[PBEsol] PdCu₂Sn₂ (P6̄m2): atomic volume = 18 Å³ per atom
[WC] Ag₂InBS₄ (I4̄), biaxially strained by +1% in the (001) plane: atomic volume = 20 Å³ per atom